Computed values

Crystal	Space group	System	Method	Remark	Result	experiment
Zr8Ge8Sb3AsTe4	Pm	-	DFT-r2SCAN	-	mass per unit volume 7.37 g/cm^3; ΔE vs. competing phases 24 meV/atom; cohesive energy per atom 4.78 eV per atom; N(E_F) 0.25 per eV per atom	-
Ni2TiSi2O8	P2_1/c	element: O	r2SCAN+U	-	surface oxygen vacancy formation energy 4.51 eV	-
manganese(II) oxide	P6_3/mmc	-	DFT-r2SCAN	-	calculated minimum direct band gap 1.03 eV	-
Cd4Ti8N7	R-3m	-	DFT-r2SCAN	-	ΔE_f -1.5 eV per atom	-
Gd8Si4O19	P1	gap: HSE06, wavelength: 589, thickness: 500	r2SCAN with independent particles and HSE06's gap, at 589 nm	-	refractive index n at 589 nm (below the direct band gap) 1.93; double refraction at 589 nm (if that is longer than the direct-gap wavelength) 0.040	-
SrHf2N3	P-3m1	-	r2SCAN+rVV10	-	mass per unit volume 10.23 g/cm^3; ΔE vs. competing phases -15 meV/atom; cohesive energy per atom 6.76 eV per atom; N(E_F) 0.20 per eV per atom	-
CsSc3Zr4N8	P3m1	-	DFT-r2SCAN	-	mass per unit volume 5.90 g/cm^3; ΔE vs. competing phases 38 meV/atom; cohesive energy per atom 6.45 eV per atom; N(E_F) 0.08 per eV per atom	-
(0001) Tl3Zr6N4 surface	P6_3/mmc	-	DFT-r2SCAN	-	electron work function 4.2 eV	-
RbHfON	P4/nmm	-	r2SCAN+rVV10	-	volume per atom 18 Å³/atom	-
silver	Cm	-	r2SCAN+rVV10	-	calculated band gap 0.0 eV	Ag (phase not stated): band gap = 0 eV (a metal, no gap)
YCo4B4	P4_2/nmc	-	DFT-r2SCAN	the magnetic order is undecided	site magnetic moment (max.) 0.79 μB; magnetic polarization J 0.00 T; magnitude of the spin polarization at the Fermi level 0.00 %; energetic preference for ferromagnetism over the lowest-lying alternative ordering -2 meV per magnetic atom	-
BaTi30Mo6N39	P-31m	-	DFT-r2SCAN	-	volume per atom 10 Å³/atom	-
Ca4GeI4	C2/m	-	r2SCAN+rVV10	-	mass per unit volume 3.93 g/cm^3; ΔE vs. competing phases -24 meV/atom; cohesive energy per atom 3.59 eV per atom	-
CuMn2AlO6	C2/c	-	r2SCAN+U	-	mass per unit volume 4.57 g/cm^3; ΔE vs. competing phases 60 meV/atom	-
LiFe3Ir4	P4/mmm	-	DFT-r2SCAN	-	mass per unit volume 15.09 g/cm^3; ΔE vs. competing phases 69 meV/atom; cohesive energy per atom 5.65 eV per atom; N(E_F) 0.34 per eV per atom	-
thallium gallium diselenide	I4/mcm	-	r2SCAN+rVV10	-	rigidity modulus 18 GPa; tensile modulus 46 GPa	-
Y2HfS5	Pnma	-	DFT-HSE06	-	calculated minimum direct band gap 2.05 eV; calculated band gap in the presence of spin-orbit coupling 2.02 eV	-
CaLu2ZrS6	C2/c	-	r2SCAN+rVV10	-	effective static dielectric constant seen by a point charge 14.5	-
ordered TaSe0.25S1.75	P-3m1	-	r2SCAN+rVV10	-	ΔE_f -1.2 eV per atom	-
Zn9GeF20	C2/m	-	DFT-HSE06	-	ΔE_f -2.4 eV per atom	-
Ti2ReCoNiGa	P3m1	-	DFT-r2SCAN	-	net magnetic moment μ 0.2 μB per atom	-
KCu3WS4	P21	-	r2SCANh	-	mass per unit volume 4.27 g/cm^3	-
KPt3Ga4	P4/mmm	-	DFT-r2SCAN	-	calculated band gap 0.0 eV	-
La8Ni3CoO16	C2/m	-	DFT-r2SCAN	-	rigidity modulus 47 GPa; tensile modulus 126 GPa	-